Simulation summary

With PBEsol, we obtain for Ru [Fm-3m] (in hydrostatic tension) a hydrostatic tensile stress at a mean linear strain of 0.8% of 7.69 GPa and a hydrostatic tensile stress at a mean linear strain of 2% of 17.5 GPa.